First-principles data

With r²SCAN ΔSCF, we obtain for an O atom (neighbours In at 2.02 Å (which has 5 O), In at 2.15 Å (6 O), In at 2.17 Å (5 O)) in non-crystalline In2O3 (defect-free, quenched sample 2) (remark: not checked against measurements; a learned potential made the glass) an O 1s chemical shift in binding energy, referenced to the average of all O sites in the defect-free film of -0.11 eV.

Calculations on the reaction MoCl3* → MoCl2* + Cl* (further dissociation; following MoCl5 → MoCl4* + Cl* and then MoCl4* → MoCl3* + Cl*; the grafted Mo is bonded to four Ru of the surface) on clean ruthenium (0001) surface (1.01 nm² cell) with r²SCAN+rVV10 (remark: not checked against measurements; other bonds change too; the initial surface has a lower form) yield a Δ_rE of -1.44 eV.

With transition-state theory on HSE06-D3(BJ)//r²SCAN+rVV10 with a CCSD(T) cluster correction, we obtain for the etch step (*Si)SiF3 → *SiF + SiF2(g) (SiF2 leaving; once the site has reacted with 2 HF) on (111) surface of silicon with one H atop every top-layer Si atom (1.15 nm² cell) (remark: r2SCAN+rVV10 missed its lab check on barriers) a log10[k(25 °C)/s⁻¹] for crossing the barrier of -29.5, a log10[k(250 °C)/s⁻¹] for crossing the barrier of -11.0 and a log10[k(600 °C)/s⁻¹] for crossing the barrier of -1.1.

Calculations on the gas-phase reaction BH2(NMe2) → BH + HNMe2 with CCSD(T)//PBE0-D3(BJ) (remark: not checked against measurements; the saddle lies below the separated products) yield a ΔH^‡(298 K), single step of 437.9 kJ mol⁻¹.